Simulation summary

* gas-phase dissociative electron attachment e⁻ + CoCl2(SMe2) → CoCl(SMe2) + Cl⁻: ωB97M-V//ωB97X-D3(BJ) (remark: not checked against measurements) thermodynamic threshold energy at 0 K 0.04 eV
* clean (110) facet of W, HfI4 adsorbed on a full inhibitor layer of pyridine (bound by pyridine → C5H4N* + ½ H2; 4.7 per nm²), less one molecule per cell,, surface cell area 1.48 nm², p = 10 Pa: transition-state theory on r²SCAN+rVV10 (remark: not checked against measurements; it binds more strongly between the inhibitors; with estimated vibrations) log₁₀ of the equilibrium fractional surface coverage of the undissociated molecule at 250 °C, reactions excluded -3.3